r2SCAN ΔSCF predicts that an O atom (neighbours Ga at 1.84 Å (which has 4 O), Zn at 1.97 Å (4 O), In at 2.08 Å (3 O); 2.93 Å from the defect) at an O vacancy with one H 3.5 Å away (charge -1; as H on metal; the missing O was bonded to 1 In and 3 Zn; the metals nearest to the vacant site are In at 1.6 Å, In at 1.8 Å, Zn at 2.0 Å, Zn at 3.6 Å and In at 3.9 Å) in a-InGaZnO4 (cooling rate 270 K/ps) (remark: not checked against measurements; a learned potential made the glass; metals trap two of the electrons, and in HSE06 such forms are almost never as stable as charge +1; includes a lasting rearrangement of the glass; without the cell's charged background, about 0.2 eV higher per unit of positive charge) has an EB(O 1s) − ⟨EB(O 1s, defect-free film)⟩ of 0.64 eV.
HSE06 ΔSCF on r2SCAN geometries predicts that an O atom (neighbours Ga at 1.93 Å (which has 5 O), In at 2.07 Å (6 O), In at 2.19 Å (6 O)) in amorphous In-Ga-Zn-O (In:Ga:Zn = 3:1:1) (undefected host, quenched structure no. 7) (remark: not checked against measurements; a learned potential made the glass) has an EB(O 1s) − ⟨EB(O 1s, defect-free film)⟩ of -0.72 eV.
r2SCAN ΔSCF on r2SCAN+rVV10 geometries predicts that an O atom (bonded to 2 O) of intact adsorbed O3 on bare Cu(100) (coverage 0.99 per nm²) (remark: not checked against measurements; at best metastable, as a reacted form is lower) has a core-level O 1s binding-energy shift (relative to O bonded to 2 O in gaseous O3, after adding the adsorbate-free surface's work function) of -10.45 eV, an initial-state part of the O 1s shift (relative to O bonded to 2 O in gaseous O3, after adding the adsorbate-free surface's work function) of -5.46 eV and a final-state (screening) part of the O 1s shift (relative to O bonded to 2 O in gaseous O3, after adding the adsorbate-free surface's work function) of -4.99 eV.
r2SCAN ΔSCF gives an O atom (bonded to 1 Ti at 2.00 Å and 2 Hf at 2.00 to 2.04 Å; 4.1 Å from the defect's centre; 2.0 Å into the amorphous HfO2 from the electrode's outer plane) at a C vacancy (2.0 Å into the electrode from the electrode's outer plane) in a stack of Ti3AlC(001)/a-HfO2/Ti3AlC(001) stack (remark: atoms' shifts narrowly missed their lab check; one small model of the interface; the stack's own moments are left out) an O 1s binding energy shift with respect to the same atom without the defect of -0.03 eV.
PBEsol ΔSCF on HSE06 geometries predicts that an O atom (bonded to 3 Si at 1.73 to 1.80 Å; 0.2 Å from the defect's centre; 2.0 Å into the amorphous Si4O5N2 from the interface) at an N vacancy (charge +1; 1.9 Å into the amorphous Si4O5N2 from the interface) in a stack of Si(001)–Si4O5N2 interface (remark: atoms' shifts narrowly missed their lab check; one small model of the interface; atoms move off their sites) has an O 1s binding energy shift with respect to the same atom without the defect of 1.83 eV, a contribution of initial-state effects to the oxygen 1s XPS shift compared with the same atom without the defect of 2.29 eV and a final-state (screening) contribution to the O 1s binding energy shift relative to the same atom in the defect-free structure of -0.46 eV.
r2SCAN ΔSCF predicts that an O atom (neighbours Zn at 1.89 Å (which has 4 O), Zn at 1.91 Å (4 O), In at 2.13 Å (6 O)) in amorphous In-Ga-Zn oxide (In:Ga:Zn = 1:1:2) (defect-free, quenched sample 8) (remark: not checked against measurements; a learned potential made the glass) has an EB(O 1s) − ⟨EB(O 1s, defect-free film)⟩ of -0.55 eV.
r2SCAN ΔSCF gives substitutional niobium on the zirconium site paired with an oxygen monovacancy (Nb(Zr)–V(O)) in m-O2Zr (charge +1, on the O site with 3 Zr at 2.05 to 2.16 Å, atom: O with 1 Nb at 1.90 Å and 2 Zr at 2.15 to 2.28 Å, 1.9 Å from the defect) (remark: such values missed their lab check) a ΔEB(O 1s) relative to the same site in the perfect lattice of 0.73 eV, an O 1s XPS chemical shift vs. the mean of all oxygen sites in the defect-free crystal of 0.50 eV, an initial-state O 1s binding-energy shift with respect to the corresponding site in the pristine crystal of 0.93 eV and a final-state relaxation contribution to the O 1s BE shift from the perfect-lattice value at the same site of -0.20 eV.
PBEsol ΔSCF on HSE06 geometries predicts that an O atom (bonded to 3 Al at 1.74 to 2.01 Å; 4.7 Å from the defect's centre; 2.5 Å into the amorphous Al2O3 from the interface) at an O vacancy (charge 0; 0.1 Å into the amorphous Al2O3 from the interface) in a stack of amorphous HfO2 on amorphous Al2O3 (remark: atoms' shifts narrowly missed their lab check; one small model of the interface; a lower structure may be missing) has an O 1s binding energy shift with respect to the same atom without the defect of -0.03 eV, a contribution of initial-state effects to the oxygen 1s XPS shift compared with the same atom without the defect of 0.01 eV and a final-state (screening) contribution to the O 1s binding energy shift relative to the same atom in the defect-free structure of -0.04 eV.